## BiGa (Cmcm, #63)
r²SCAN+rVV10 results
mean Bader charge (Ga): 0.00 e
mean Bader charge (Bi): 0.00 e

## SbSAt (Pnma)
r²SCAN+rVV10 results
mean Bader basin volume (Sb): 23.7 Å³
mean Bader basin volume (S): 26.6 Å³
mean Bader basin volume (At): 43.6 Å³

## Li2SiAs2 (Ibam, #72)
r²SCAN shifted to the HSE06 gap results
theoretical onset above band gap: 1.07 eV
onset of direct absorption at 10 per μm: 2.56 eV
direct absorption at 589 nm: 2.0 per μm
efficiency of an ideal solar cell 0.5 μm thick by direct absorption: 9.3 %

## serpentine Ni3Ge2O9H4 (P31m, #157)
r²SCAN+U+rVV10 results
electron density of states mass: 0.31 m_e
effective density of conduction states at 300 K: 4.4e+18 per cm³
distance to the next conduction band of its spin: 2.12 eV
distance to the conduction bottom of the other spin: 0.06 eV
hole mass: 2.8 m_e
hole density of states mass: 4.5 m_e

## PaCo2Rb3O6 (C2/m, #12)
r²SCAN+U results
nearest neighbours (Co–O): 2.20 Å
nearest neighbours (Pa–O): 2.20 Å
nearest neighbours (Rb–O): 2.81 Å

## RuTlBrCl6 (P1, #1)
r²SCAN+rVV10 results
mean Bader charge (Tl): 0.79 e
mean Bader charge (Ru): 1.41 e
mean Bader charge (Br): 0.15 e
mean Bader charge (Cl): -0.39 e

## BiRuV (P4/nmm, #129)
r²SCAN+rVV10 results
quadrupole coupling size (Ru): 64.8 MHz
highest NQR line (Ru): 19.4 MHz
field gradient Vzz (Bi): -32.7 ×10²¹ V/m²
field gradient's asymmetry (Bi): 0.00
quadrupole coupling size (Bi): 333 MHz
highest NQR line (Bi): 55.5 MHz

## SrNaKCl4 (Imma, #74)
r²SCAN+rVV10 shifted to the HSE06 gap results
refractive index at 589 nm (along a): 1.59
refractive index at 589 nm (along b): 1.61
refractive index at 589 nm (along c): 1.60

## Na3Fe3P4O16 (C2/c, #15)
r²SCAN+U results
mean Bader basin volume (Na): 9.4 Å³
mean Bader basin volume (Fe): 7.6 Å³
mean Bader basin volume (P): 2.8 Å³
mean Bader basin volume (O): 15.7 Å³

## Ba2TaOS3 (Immm)
r²SCAN results
colour CIELAB (L*): 51
colour CIELAB (a*): -3
colour CIELAB (b*): -9
colour CIELAB (C*): 9

## CsV2O13I3 (Ima2, #46)
r²SCAN results
electron density of states mass: 7.8 m_e
effective density of conduction states at 300 K: 5.5e+20 per cm³
distance to the next conduction band: 0.00 eV
hole mass: 1.5 m_e
hole density of states mass: 3.8 m_e
effective density of valence states at 300 K: 1.8e+20 per cm³

## AlGaNa2S4 (I-4, #82)
r²SCAN results
r2SCAN gap without the coupling: 3.80 eV